Computed values

When Cs2Rb2ZnBi2 in R-3m is calculated with r2SCAN+rVV10, the phonon free energy F_ph(50 K) is 8 meV/atom, the phonon free energy F_ph(100 K) is -6 meV/atom, the phonon free energy F_ph(200 K) is -50 meV/atom, the phonon free energy F_ph(298 K) is -106 meV/atom, the phonon free energy F_ph(600 K) is -322 meV/atom and the phonon free energy F_ph(1000 K) is -669 meV/atom.
When GaAl7N8 in Cm is calculated with r²SCAN, the phonon free energy F_ph(50 K) is 96 meV/atom, the phonon free energy F_ph(100 K) is 96 meV/atom, the phonon free energy F_ph(200 K) is 92 meV/atom, the phonon free energy F_ph(298 K) is 84 meV/atom, the phonon free energy F_ph(600 K) is 29 meV/atom and the phonon free energy F_ph(1000 K) is -95 meV/atom.
We ran r2SCAN+U on BaGdFe2O5 in Pmma and found that its phonon free energy F_ph(50 K) is 53 meV/atom, its phonon free energy F_ph(100 K) is 51 meV/atom, its phonon free energy F_ph(200 K) is 38 meV/atom, its phonon free energy F_ph(298 K) is 17 meV/atom, its phonon free energy F_ph(600 K) is -85 meV/atom and its phonon free energy F_ph(1000 K) is -279 meV/atom.
We ran r²SCAN on Bi2CuPtO6 in P2_1/c and found that its phonon free energy F_ph(50 K) is 56 meV/atom, its phonon free energy F_ph(100 K) is 54 meV/atom, its phonon free energy F_ph(200 K) is 41 meV/atom, its phonon free energy F_ph(298 K) is 20 meV/atom, its phonon free energy F_ph(600 K) is -81 meV/atom and its phonon free energy F_ph(1000 K) is -272 meV/atom.
We ran r2SCAN+rVV10 on cotunnite-type PbBr2 in Pnma and found that its phonon free energy F_ph(50 K) is 13 meV/atom, its phonon free energy F_ph(100 K) is 3 meV/atom, its phonon free energy F_ph(200 K) is -33 meV/atom, its phonon free energy F_ph(298 K) is -81 meV/atom, its phonon free energy F_ph(600 K) is -273 meV/atom and its phonon free energy F_ph(1000 K) is -587 meV/atom.
When NaNbO2F2 in P2_1/c is calculated with r²SCAN, the phonon free energy F_ph(50 K) is 58 meV/atom, the phonon free energy F_ph(100 K) is 56 meV/atom, the phonon free energy F_ph(200 K) is 45 meV/atom, the phonon free energy F_ph(298 K) is 25 meV/atom, the phonon free energy F_ph(600 K) is -73 meV/atom and the phonon free energy F_ph(1000 K) is -259 meV/atom.
When Sr2InReO6 in P21/c is calculated with r²SCAN, the phonon free energy F_ph(50 K) is 54 meV/atom, the phonon free energy F_ph(100 K) is 52 meV/atom, the phonon free energy F_ph(200 K) is 40 meV/atom, the phonon free energy F_ph(298 K) is 20 meV/atom, the phonon free energy F_ph(600 K) is -82 meV/atom and the phonon free energy F_ph(1000 K) is -273 meV/atom.
When wurtzite-stannite Cu2ZnGeS4 in Pmn21 is calculated with r²SCAN, the phonon free energy F_ph(50 K) is 39 meV/atom, the phonon free energy F_ph(100 K) is 36 meV/atom, the phonon free energy F_ph(200 K) is 20 meV/atom, the phonon free energy F_ph(298 K) is -7 meV/atom, the phonon free energy F_ph(600 K) is -128 meV/atom and the phonon free energy F_ph(1000 K) is -348 meV/atom.
When NiMnP2O7 in C2 is calculated with r2SCAN+U, the phonon free energy F_ph(50 K) is 90 meV/atom, the phonon free energy F_ph(100 K) is 89 meV/atom, the phonon free energy F_ph(200 K) is 81 meV/atom, the phonon free energy F_ph(298 K) is 67 meV/atom, the phonon free energy F_ph(600 K) is -7 meV/atom and the phonon free energy F_ph(1000 K) is -158 meV/atom.
We ran r²SCAN on Ba2N2F in C2/c and found that its phonon free energy F_ph(50 K) is 49 meV/atom, its phonon free energy F_ph(100 K) is 45 meV/atom, its phonon free energy F_ph(200 K) is 27 meV/atom, its phonon free energy F_ph(298 K) is -1 meV/atom, its phonon free energy F_ph(600 K) is -124 meV/atom and its phonon free energy F_ph(1000 K) is -344 meV/atom.
When CsIn3O5 in Pnma is calculated with r²SCAN, the phonon free energy F_ph(50 K) is 52 meV/atom, the phonon free energy F_ph(100 K) is 49 meV/atom, the phonon free energy F_ph(200 K) is 35 meV/atom, the phonon free energy F_ph(298 K) is 13 meV/atom, the phonon free energy F_ph(600 K) is -95 meV/atom and the phonon free energy F_ph(1000 K) is -294 meV/atom.
We ran r²SCAN on Ba4LaRu3O12 in C2/m and found that its phonon free energy F_ph(50 K) is 52 meV/atom, its phonon free energy F_ph(100 K) is 49 meV/atom, its phonon free energy F_ph(200 K) is 35 meV/atom, its phonon free energy F_ph(298 K) is 12 meV/atom, its phonon free energy F_ph(600 K) is -97 meV/atom and its phonon free energy F_ph(1000 K) is -298 meV/atom.
When CaB6 in Pm-3m is calculated with r²SCAN, the phonon free energy F_ph(50 K) is 116 meV/atom, the phonon free energy F_ph(100 K) is 115 meV/atom, the phonon free energy F_ph(200 K) is 110 meV/atom, the phonon free energy F_ph(298 K) is 101 meV/atom, the phonon free energy F_ph(600 K) is 46 meV/atom and the phonon free energy F_ph(1000 K) is -74 meV/atom.
We ran r²SCAN on GaTaO4 in Pna2_1 and found that its phonon free energy F_ph(50 K) is 71 meV/atom, its phonon free energy F_ph(100 K) is 70 meV/atom, its phonon free energy F_ph(200 K) is 62 meV/atom, its phonon free energy F_ph(298 K) is 47 meV/atom, its phonon free energy F_ph(600 K) is -34 meV/atom and its phonon free energy F_ph(1000 K) is -196 meV/atom.
We ran r2SCAN+rVV10 on yellow TlI and found that its phonon free energy F_ph(50 K) is 5 meV/atom, its phonon free energy F_ph(100 K) is -10 meV/atom, its phonon free energy F_ph(200 K) is -56 meV/atom, its phonon free energy F_ph(298 K) is -115 meV/atom, its phonon free energy F_ph(600 K) is -340 meV/atom and its phonon free energy F_ph(1000 K) is -699 meV/atom.
When Au3NbTe4 in P-43m is calculated with r2SCAN+rVV10, the phonon free energy F_ph(50 K) is 19 meV/atom, the phonon free energy F_ph(100 K) is 11 meV/atom, the phonon free energy F_ph(200 K) is -19 meV/atom, the phonon free energy F_ph(298 K) is -61 meV/atom, the phonon free energy F_ph(600 K) is -233 meV/atom and the phonon free energy F_ph(1000 K) is -521 meV/atom.
When BaY2F8 in P4/mmm is calculated with r²SCAN, the phonon free energy F_ph(50 K) is 45 meV/atom, the phonon free energy F_ph(100 K) is 43 meV/atom, the phonon free energy F_ph(200 K) is 30 meV/atom, the phonon free energy F_ph(298 K) is 8 meV/atom, the phonon free energy F_ph(600 K) is -100 meV/atom and the phonon free energy F_ph(1000 K) is -301 meV/atom.
When YBiO4 in P2/c is calculated with r²SCAN, the phonon free energy F_ph(50 K) is 60 meV/atom, the phonon free energy F_ph(100 K) is 58 meV/atom, the phonon free energy F_ph(200 K) is 48 meV/atom, the phonon free energy F_ph(298 K) is 30 meV/atom, the phonon free energy F_ph(600 K) is -63 meV/atom and the phonon free energy F_ph(1000 K) is -243 meV/atom.
When PbPa2O6 in P-3m1 is calculated with r²SCAN, the phonon free energy F_ph(50 K) is 53 meV/atom, the phonon free energy F_ph(100 K) is 50 meV/atom, the phonon free energy F_ph(200 K) is 36 meV/atom, the phonon free energy F_ph(298 K) is 14 meV/atom, the phonon free energy F_ph(600 K) is -92 meV/atom and the phonon free energy F_ph(1000 K) is -290 meV/atom.
We ran r²SCAN on VSbO5 in C2/c and found that its phonon free energy F_ph(50 K) is 77 meV/atom, its phonon free energy F_ph(100 K) is 76 meV/atom, its phonon free energy F_ph(200 K) is 67 meV/atom, its phonon free energy F_ph(298 K) is 51 meV/atom, its phonon free energy F_ph(600 K) is -30 meV/atom and its phonon free energy F_ph(1000 K) is -192 meV/atom.
When C12H12Ag2N8Zn in P-42_1c is calculated with r2SCAN+rVV10, the phonon free energy F_ph(50 K) is 192 meV/atom, the phonon free energy F_ph(100 K) is 191 meV/atom, the phonon free energy F_ph(200 K) is 184 meV/atom, the phonon free energy F_ph(298 K) is 174 meV/atom, the phonon free energy F_ph(600 K) is 121 meV/atom and the phonon free energy F_ph(1000 K) is 13 meV/atom.
When PtSnO4 in I4_1md is calculated with r²SCAN, the phonon free energy F_ph(50 K) is 74 meV/atom, the phonon free energy F_ph(100 K) is 73 meV/atom, the phonon free energy F_ph(200 K) is 65 meV/atom, the phonon free energy F_ph(298 K) is 50 meV/atom, the phonon free energy F_ph(600 K) is -31 meV/atom and the phonon free energy F_ph(1000 K) is -192 meV/atom.
We ran r2SCAN+rVV10 on Sr2GeSe2S2 in P21/m and found that its phonon free energy F_ph(50 K) is 29 meV/atom, its phonon free energy F_ph(100 K) is 23 meV/atom, its phonon free energy F_ph(200 K) is 0.0 meV/atom, its phonon free energy F_ph(298 K) is -33 meV/atom, its phonon free energy F_ph(600 K) is -180 meV/atom and its phonon free energy F_ph(1000 K) is -433 meV/atom.
When Ba2ZnPN in P2_1/m is calculated with r2SCAN+rVV10, the phonon free energy F_ph(50 K) is 33 meV/atom, the phonon free energy F_ph(100 K) is 28 meV/atom, the phonon free energy F_ph(200 K) is 7 meV/atom, the phonon free energy F_ph(298 K) is -24 meV/atom, the phonon free energy F_ph(600 K) is -163 meV/atom and the phonon free energy F_ph(1000 K) is -405 meV/atom.